Calculated properties

We ran r2SCAN on ScCo2P2 in P4/nmm and found that its product of resistivity and electron mean free path along the least favourable axis is 22.9 ×10⁻¹⁶ Ω m² and its transport spin polarization Pt is 11 %.
When orthorhombic Ca3Rh3Zn in No. 63 is calculated with r2SCAN, the product of resistivity and electron mean free path along the least favourable axis is 52.5 ×10⁻¹⁶ Ω m².
We ran r2SCAN on hexagonal Fe3SiV2 in No. 194 and found that its product of resistivity and electron mean free path along the least favourable axis is 23.1 ×10⁻¹⁶ Ω m².
We ran r2SCAN on hexagonal Fe3InSn5 in No. 191 and found that its product of resistivity and electron mean free path along the least favourable axis is 25.4 ×10⁻¹⁶ Ω m² and its transport spin polarization Pt is 75 %.